{"compound": "rhombohedral Al4PAs2Sb", "space_group": "R3m", "method": "DFT-HSE06", "calculated band gap E_g [eV]": 1.07}